Be₅Ga₂N₂S₅ (space group R3m) / r2SCAN meta-GGA / formation energy per atom -1.0 eV/atom
erbium nickel zinc silicide ErNiZnSi₂ (space group Cmmm) / r2SCAN meta-GGA / formation energy per atom -0.5 eV/atom
ScSbTe₃ (space group R3m) / r²SCAN+rVV10 / formation energy per atom -0.8 eV/atom
Ta₇O₁₆(BO₃) (space group Pm) / r2SCAN meta-GGA / formation energy per atom -3.0 eV/atom
Ba₃Pt₃Al₂ intermetallic (space group P-62m) / vdW-DF3-opt2 / formation energy per atom -0.8 eV/atom
W₆OsPt intermetallic (space group Pm-3) / r2SCAN meta-GGA / formation energy per atom 0.1 eV/atom
Sr4La5C18 (space group C2/m) / r2SCAN meta-GGA / formation energy per atom -0.2 eV/atom
SiO₂ (space group R32) / r2SCAN meta-GGA / formation energy per atom -3.0 eV/atom [experiment: SiO2 (α-tridymite): formation enthalpy = -909 kJ/mol]
Au2SnSb (space group Pmmn) / r2SCAN meta-GGA / formation energy per atom -0.1 eV/atom
CaBiAlTiO₆ (space group Pc) / r²SCANh / formation energy per atom -2.9 eV/atom
Te₉S (space group P3₁21) / r2SCAN meta-GGA / formation energy per atom 0.0 eV/atom
Sr₃RhH₄O (space group P4/mmm) / r²SCAN+rVV10 / formation energy per atom -1.0 eV/atom
sodium cadmium tin telluride Na₂CdSnTe₄ (space group I-42m) / HSE06+D3 / formation energy per atom -0.5 eV/atom
Ta3Zn3C (space group Fd-3m) / r2SCAN meta-GGA / formation energy per atom -0.4 eV/atom
vanadium molybdenum oxide V₂Mo₃O₁₄ (space group P3) / r²SCAN+rVV10 / formation energy per atom -2.2 eV/atom
zinc-blende InN / r²SCAN+rVV10 / formation energy per atom -0.1 eV/atom [experiment: InN (P63mc): formation enthalpy = -4.8 kcal/mol (298 K)]